DFT results

compound & space group & system & theory & remark & result \\
\hline
UCs2Br6 (111) & Fm-3m, No. 225 & film 19.1 angstroms in thickness & r²SCAN & doubtful: the run may have ended in a false, metastable or unconverged electronic or spin state & maximum atom-resolved spin moment 0.040 μB \\
WZrMn2O8 & Cmmm, No. 65 & - & r²SCAN & not the ground state & maximum atom-resolved spin moment 3.469 μB \\
double perovskite OsCuSr2O6 (100) & - & film 5.3 angstroms in thickness & GGA-PBEsol & - & maximum atom-resolved spin moment 0.370 μB \\
AuMnLa2N & P4/mmm, No. 123 & - & HSE06 & - & maximum atom-resolved spin moment 3.687 μB \\
La2NiRuO6 & P21/c & (010) surface, 11.3 Å film & HSE06 & - & maximum atom-resolved spin moment 1.731 μB \\
CaMo2O4 & Imma & - & LDA+U & - & maximum atom-resolved spin moment 1.430 μB \\
VMoW2O8 (100) & Cmm2, No. 35 & film 10.2 angstroms in thickness & r²SCAN & doubtful: differences from other cells or methods may come from unequal k-meshes, smearings or other settings & maximum atom-resolved spin moment 1.380 μB \\
Eu2PBr (10-10) & R-3m, No. 166 & film 6.1 angstroms in thickness & HSEsol & - & maximum atom-resolved spin moment 6.936 μB \\
Bi2CeLi3 (10-10) & P-3m1, No. 164 & film 12.1 angstroms in thickness & PBEsol+SOC & - & maximum atom-resolved spin moment 0.900 μB; maximum absolute m_orb over all atomic sites 0.848 μB \\
MnMg3O4 (100) & I4/mmm, No. 139 & film 4.3 angstroms in thickness & GGA-PBEsol & not the ground state & maximum atom-resolved spin moment 4.182 μB \\
VMgO3 (110) & Cmcm, No. 63 & film 9.3 angstroms in thickness & PBEsol+SOC & - & maximum atom-resolved spin moment 0.980 μB; maximum absolute m_orb over all atomic sites 0.018 μB \\
In2BP3 & I-4m2 & Fe substituting for In, 1 in 10 & r²SCAN & - & maximum atom-resolved spin moment 1.380 μB \\
Cs2CrF6 & Fm-3m & - & BLYP & - & maximum atom-resolved spin moment 1.881 μB \\
IrCs2ClBr5 (100) & I4mm, No. 107 & film 11.0 angstroms in thickness & r²SCAN & - & maximum atom-resolved spin moment 0.640 μB; DOS within ~0.2 eV of E_F 0.724 states/eV per atom; spin polarization around the Fermi energy -93.60 % \\
Cu3Na2Ge4O12 & P-1, No. 2 & - & r2SCAN+D3(BJ) & not the ground state & maximum atom-resolved spin moment 0.692 μB \\
Ca2ScOsO6 & P21/c & (010) surface, 11.2 Å film & r2SCAN+D3(BJ)-ATM & not the ground state & maximum atom-resolved spin moment 1.561 μB \\